DFT results

[DFT-HSE06] Ag2Ba4N, slab model of the (010) surface, about 12 Å thick (on the ordered crystal's own axes), with Ca for the outermost Ba: work function = 2.50 eV